Computed values

Calculations on the (110) face of Pt7Li [Fm-3m, no. 225] with r2SCAN meta-GGA yield a surface formation energy of 1.95 J m-2. Calculations on CuBa2O2I [P21/m, no. 11] with HSE06 hybrid DFT yield a formation energy of -2.06 eV per atom.